Q: What does r²SCAN give for Ba4AlSbO8 in Cmmm, #65 (absolute temperature 300 K)?
A: The cutoff frequency for 50% of the phonon heat transport in 100 nm grains is 68 cm-1 and the cutoff frequency for 90% of the phonon heat transport in 100 nm grains is 336 cm-1.

Task: estimate the r²SCAN result for LaAgO3 in Pbcm, #57 (absolute temperature 600 K).
Answer: cutoff frequency for 50% of the phonon heat transport in 100 nm grains 66 cm-1 and cutoff frequency for 90% of the phonon heat transport in 100 nm grains 192 cm-1

Q: What does r²SCAN give for Na2PdO3 in C2/m, #12 (absolute temperature 300 K)?
A: The cutoff frequency for 50% of the phonon heat transport in 100 nm grains is 110 cm-1 and the cutoff frequency for 90% of the phonon heat transport in 100 nm grains is 242 cm-1.

Q: What does r²SCAN give for ZnGaAlSe4 in I-4, #82 (absolute temperature 300 K)?
A: The cutoff frequency for 50% of the phonon heat transport in 100 nm grains is 54 cm-1 and the cutoff frequency for 90% of the phonon heat transport in 100 nm grains is 103 cm-1.